Simulation summary

We ran r²SCAN on iron diindium tetrasulfide [I4̄, no. 82] and found that its formation energy per atom is -0.7 eV/atom.

We ran HSE on Fe₃SnTe₂ [P6₃/mmc, no. 194] and found that its net magnetization is 1.4 μB per atom.

We ran PET-OMAD-S (machine-learned potential) on Hf₃Ga₂ [P4/mbm, no. 127] and found that its volume is 19 Å³/atom.

We ran MS-PBEl on Co₂PdGeSi₂ [P4/mmm, no. 123] (under 12 GPa) and found that its volume is 12 Å³/atom.

When TiHg [P4/nmm, no. 129] is calculated with GGA-PBEsol, the net magnetization is 0.1 μB per atom.

When KrF3 [P21/c] is calculated with DD-RSH-CAM, the calculated minimum vertical band gap is 8.252 eV.

We ran vdW-DF-cx on AgLuTe₂ [R3̄m, no. 166] and found that its conduction-band effective mass is 0.23 mₑ.

When MoPt3 [Pm-3m] is calculated with r²SCAN, the C12 is 214.8 GPa, the C44 is 138.5 GPa, the maximum local spin moment is 1.717 Bohr magnetons, the ν (Hill average) is 0.319, the v_L (polycrystal) is 4.747 km/s and the transverse sound velocity v_t of the polycrystalline aggregate is 2.449 km/s.

When ZnHfO3 [R3c] is calculated with GGA-PBEsol, the volume is 11 Å³/atom.

When Y₂MnS₄ [Fd3̄m, no. 227] is calculated with GGA-PBEsol, the conduction-band effective mass is 0.23 mₑ.

We ran SevenNet-l3i5 (machine-learned potential) on HfFeNiSi2 [Cccm] (remark: without LO-TO splitting) and found that its top zone-centre optical mode is 486 cm^-1.

When AuSi₄Sb₂ [C2/m, no. 12] is calculated with HISS, the volume is 21 Å³/atom.